Computed values

optB86b-vdW on r2SCAN geometries run on ScAl₃ (Pm3̄m, #221), Ru at the Sc position (Ru_Sc) (remark: not checked against measurements) finished: solution energy of Ru relative to bulk Ru and bulk Sc = 1.64 eV
PBEsol on r2SCAN geometries run on added Cu atom in a-CaMgSi₂O₆, charge state q = +1, electron chemical potential at midgap, average over the cells' most stable sites (remark: not checked against measurements; a learned potential made the glass) finished: insertion energy relative to bulk Cu = 1.06 eV, E_sol (ref. free Cu atom) = -3.01 eV
PBE0-D3(BJ) on r2SCAN+rVV10 geometries run on porous low-k organosilicate glass (SiCOH) with two methyl groups per three Si atoms (simulated as Si₂₇C₁₈O₄₅H₅₄), one CO2 molecule, min.-energy site, 1 cell, d(center–nearest atom) = 2.83 Å in pristine glass, min. contact d(O···H) = 2.72 Å (remark: not checked against measurements; the glass is a bond-switching model) finished: solution energy E_sol (gas-phase reference, negative = bound) = -0.35 eV
RPBE on r2SCAN geometries run on TaN (P6̄m2, #187), Ru at the Ta position (Ru_Ta), chemical-potential range limited by precipitation of the pure elements or by vacancies forming spontaneously, without other compounds as competing phases (remark: not checked against measurements) finished: defect formation energy of dissolved Ru, Ta-rich chemical potentials, bulk Ru reference = 3.60 eV, defect formation energy of dissolved Ru, N-rich chemical potentials, bulk Ru reference = 1.71 eV
optB86b-vdW on r2SCAN geometries run on ZrN (Fm3̄m, #225), Mn at the Zr position (Mn_Zr), chemical-potential range limited by precipitation of the pure elements or by vacancies forming spontaneously, without other compounds as competing phases (remark: not checked against measurements) finished: defect formation energy of dissolved Mn, Zr-rich chemical potentials, bulk Mn reference = 3.03 eV, defect formation energy of dissolved Mn, N-rich chemical potentials, bulk Mn reference = 0.21 eV
rev-vdW-DF2 on r2SCAN+rVV10 geometries run on amorphous hydrogenated carbon (a-C:H) containing 36 at.% hydrogen (C₉₆H₅₄ model), one Cl2 molecule, min.-energy site, 1 cell, d(center–nearest atom) = 1.66 Å in pristine glass, min. contact d(Cl···H) = 1.93 Å (remark: not checked against measurements; the glass is a bond-switching model; for the intact gas, which may also react with the glass) finished: solution energy E_sol (gas-phase reference, negative = bound) = 4.28 eV
r2SCAN on r2SCAN+rVV10 geometries run on amorphous SiOCN (hydrogen content 11 at.%, cell composition Si₄₀O₄₀N₁₈C₁₀H₁₄), one H2O molecule, min.-energy site, 1 cell, d(center–nearest atom) = 2.21 Å in pristine glass, min. contact d(H···O) = 1.85 Å (remark: not checked against measurements; the glass is a bond-switching model; for the intact gas, which may also react with the glass) finished: solution energy E_sol (gas-phase reference, negative = bound) = -0.60 eV
optB86b-vdW on r2SCAN geometries run on TaTiN₂ (I4₁/amd, #141), Al at the N position (Al_N), chemically ordered alloy (remark: not checked against measurements) finished: solution energy of Al relative to bulk Al and N₂ = 8.27 eV
rev-vdW-DF2 on r2SCAN+rVV10 geometries run on hydrogenated amorphous silicon carbonitride (SiCN:H) with 39% H (modelled as Si36N22C28H54), one Xe atom, at one cell's lowest site, centred 2.69 Å from the nearest atom of the undisturbed glass, closest contact Xe to H 2.78 Å (remark: not checked against measurements; the glass is a bond-switching model) finished: solution energy E_sol (gas-phase reference, negative = bound) = -0.18 eV
optB86b-vdW on r2SCAN geometries run on Ta (P4₂/mnm, #136), interstitial Si (Siᵢ) (remark: not checked against measurements) finished: E_sol(Si) vs. bulk Si = 1.13 eV
PBEsol on r2SCAN geometries run on RuAl (Pm-3m), Si on Ru's site, rich limits set by the pure elements or spontaneous vacancies, ignoring other compounds (remark: not checked against measurements) finished: defect formation energy of dissolved Si, Ru-rich chemical potentials, bulk Si reference = 0.58 eV, defect formation energy of dissolved Si, Al-rich chemical potentials, bulk Si reference = -0.68 eV
RPBE on rescaled r2SCAN geometries run on OsAl (Pm-3m), N trapped at a vacancy of Os, N next to 2 Al and 3 Os, including the vacancy's formation, N taken from NH3 with release of H2, removed Os referred to the pure element (remark: not checked against measurements) finished: solution energy without ZPE correction = 2.99 eV, energy of solution corrected for zero-point vibrations using r2SCAN frequencies = 2.60 eV
PBEsol on rescaled r2SCAN geometries run on TiN (Fm3̄m, #225), bound B–vacancy pair, with the vacancy on the Ti site,, B coordination: 3 N, incl. E_f(V_Ti) vs. elemental Ti, B source: B₂H₆, H₂ released (remark: not checked against measurements) finished: solution energy without ZPE correction = 4.53 eV, energy of solution corrected for zero-point vibrations using r2SCAN frequencies = 4.24 eV
r2SCAN meta-GGA run on HfN (Fm3̄m, #225), Ru at the Hf position (Ru_Hf), chemical-potential range limited by precipitation of the pure elements or by vacancies forming spontaneously, without other compounds as competing phases (remark: not checked against measurements) finished: defect formation energy of dissolved Ru, Hf-rich chemical potentials, bulk Ru reference = 3.61 eV, defect formation energy of dissolved Ru, N-rich chemical potentials, bulk Ru reference = 2.73 eV
r2SCAN meta-GGA run on an extra Cu atom in amorphous Ti42Si8N50, relaxed from the largest voids, mean over sites (remark: not checked against measurements; a learned potential made the glass) finished: insertion energy relative to bulk Cu = 0.69 eV
RPBE on rescaled r2SCAN geometries run on Cu (Fm3̄m, #225), one phosphorus atom captured by a single vacancy, P neighboring 12 Cu, incl. vacancy formation, μ_P from P2(g) (remark: not checked against measurements) finished: solution energy without ZPE correction = -0.41 eV, energy of solution corrected for zero-point vibrations using r2SCAN frequencies = -0.40 eV